DFT results

With DD-r²SCANH, we obtain for CS2 (carbon disulphide) (R-3c) (pressurized to 1 GPa) an onset of strong absorption (10 per μm) of 5.360 eV, a reflectance at 589 nm of 12.13 %, a refractive index at 589 nm of 2.069, an extinction coefficient at 589 nm of 0.000, a refractive index at 193 nm of 2.566 and an extinction coefficient at 193 nm of 2.464.
With TM, we obtain for LiLa2RuO6 (P21/c) an onset of strong absorption (10 per μm) of 2.004 eV, a reflectance at 589 nm of 31.42 %, a refractive index at 589 nm of 3.359, an extinction coefficient at 589 nm of 0.768, a refractive index at 193 nm of 2.290 and an extinction coefficient at 193 nm of 1.337.
With TPSSh, we obtain for As2BaZn2 (P-3m1) (biaxially strained by +1% in the (0001) plane) an onset of strong absorption (10 per μm) of 1.974 eV, a reflectance at 589 nm of 39.88 %, a refractive index at 589 nm of 4.294, an extinction coefficient at 589 nm of 0.737, a refractive index at 193 nm of 1.418 and an extinction coefficient at 193 nm of 2.403.
Calculations on CrS2 (Fmm2) with r²SCAN-L yield an onset of strong absorption (10 per μm) of 1.106 eV, a reflectance at 589 nm of 48.42 %, a refractive index at 589 nm of 4.343, an extinction coefficient at 589 nm of 2.265, a refractive index at 193 nm of 1.114 and an extinction coefficient at 193 nm of 1.535.
With B3PW91, we obtain for CaLa2O6Pb (R-3) an onset of strong absorption (10 per μm) of 5.112 eV, a reflectance at 589 nm of 11.40 %, a refractive index at 589 nm of 2.020, an extinction coefficient at 589 nm of 0.000, a refractive index at 193 nm of 2.223 and an extinction coefficient at 193 nm of 0.302.
With r²SCAN+D3(BJ), we obtain for CN2OS2 (P212121) an onset of strong absorption (10 per μm) of 2.725 eV, a reflectance at 589 nm of 15.65 %, a refractive index at 589 nm of 2.309, an extinction coefficient at 589 nm of 0.000, a refractive index at 193 nm of 1.462 and an extinction coefficient at 193 nm of 0.993.
Calculations on ThTlCuSe3 (Cmcm) with HSE06 hybrid DFT yield an onset of strong absorption (10 per μm) of 3.201 eV, a reflectance at 589 nm of 24.39 %, a refractive index at 589 nm of 2.951, an extinction coefficient at 589 nm of 0.000, a refractive index at 193 nm of 1.863 and an extinction coefficient at 193 nm of 2.091.
With r2SCAN meta-GGA, we obtain for CoCu2I4 (Fmm2) (biaxially strained by +0.75% in the (001) plane) an onset of strong absorption (10 per μm) of 1.291 eV, a reflectance at 589 nm of 15.19 %, a refractive index at 589 nm of 2.094, an extinction coefficient at 589 nm of 0.551, a refractive index at 193 nm of 2.543 and an extinction coefficient at 193 nm of 1.095.